Computed values

LDA run on monoclinic ordered WReTe₀.₅S₀.₅Se₃ [Pm] (remark: doubtful: it includes the strain energy of another functional's geometry) finished: energy of mixing from WReSSe3 and WReTeSe3 in the Pmn21 structure = 2.418 meV/atom